Computed values

| Crystal | Symmetry | Method | Magnetic moment per atom [μB per atom] |
|---|---|---|---|
| LiFe2Co4Al | No. 123 | r²SCAN | 1.33 |